Mo3Ni2N (space group P4132), S substituting for N, 1 in 4; r2SCAN+rVV10; density of states within about 0.4 eV of the Fermi energy: 0.639 states/eV per atom
AsCNbTi (space group P-3m1), nitrogen on the carbon site (N_C) (next to 6 Nb), 1-in-8 replacement; HISS; density of states within about 0.4 eV of the Fermi energy: 0.222 states/eV per atom